Simulation summary

threefold vacancy beside Ti and Sr in HfO2 at Δμ(O) = −1 eV by VASP (PBEsol, Makov-Payne) (remark: Fermi level 2 eV below the conduction edge) => ΔE_form 1.92 eV